DFT results

According to ωB97M-V//ωB97X-D3(BJ), the gas-phase reaction MoCl$_{4}$F + HF → MoCl$_{3}$F$_{2}$ + HCl has an Eckart tunnelling factor κ at 100 °C for the highest TS of 1.3, an Eckart tunnelling factor κ at 200 °C for the highest TS of 1.2, an Eckart tunnelling factor κ at 300 °C for the highest TS of 1.1 and an Eckart tunnelling factor κ at 400 °C for the highest TS of 1.1.